DFT results

Compound; Space group; System; Functional; Result
AlSbO4; P-421m; -; DFT-PBE; "calculated density 5.54 g cm⁻³; E_coh 5.13 eV atom⁻¹"
silver tetrathioarsenate; Pmn21, #31; -; DFT-PBE; "calculated density 4.71 g cm⁻³; energy relative to competing phases 7 meV/atom; E_coh 2.94 eV atom⁻¹"
ThMnAsN; P4/nmm; -; DFT (r2SCAN); "calculated density 8.20 g cm⁻³; energy relative to competing phases -181 meV/atom; E_coh 5.64 eV atom⁻¹"
KB3O5; P-421m; -; r²SCAN+rVV10; "calculated density 2.59 g cm⁻³; energy relative to competing phases 42 meV/atom; E_coh 6.37 eV atom⁻¹"
VReAs2; P21/m, #11; -; DFT (r2SCAN); "calculated density 10.17 g cm⁻³; energy relative to competing phases 116 meV/atom; E_coh 4.74 eV atom⁻¹; electronic density of states at the Fermi level N(E_F) 0.54 per eV per atom"
lithium strontium vanadate; P63, #173; -; r²SCAN+rVV10; "calculated density 3.53 g cm⁻³; E_coh 5.70 eV atom⁻¹"
TiRhGa; P63/mmc, #194; -; DFT (r2SCAN); "calculated density 8.32 g cm⁻³; energy relative to competing phases 50 meV/atom; E_coh 5.08 eV atom⁻¹; electronic density of states at the Fermi level N(E_F) 0.35 per eV per atom"
Ca3Fe3O8; P2/m, #10; -; r²SCAN+U; "calculated density 4.29 g cm⁻³; energy relative to competing phases 36 meV/atom; electronic density of states at the Fermi level N(E_F) 0.11 per eV per atom"
Zr2P2TeS; P4mm, #99; spin polarisation off; DFT (r2SCAN); "calculated density 5.42 g cm⁻³; E_coh 5.10 eV atom⁻¹; electronic density of states at the Fermi level N(E_F) 0.264 per eV per atom"
K3ReH6; Fm-3m, #225; -; DFT (r2SCAN); "calculated density 3.30 g cm⁻³; energy relative to competing phases 160 meV/atom; E_coh 2.55 eV atom⁻¹"
TiVOsSi; F-43m; -; DFT-PBE; "calculated density 9.44 g cm⁻³; E_coh 6.40 eV atom⁻¹"
BaSn2P2; R-3m; -; DFT (r2SCAN); "calculated density 5.20 g cm⁻³; energy relative to competing phases 25 meV/atom; E_coh 3.65 eV atom⁻¹"